DFT results

With DFT-r2SCAN, we obtain for orthorhombic Ir4Pu3P4 [Immm, No. 71] a closest Ir–P contact distance of 2.30 Å, a smallest phosphorus–phosphorus separation d_min of 2.33 Å and a closest Pu–P contact distance of 3.02 Å.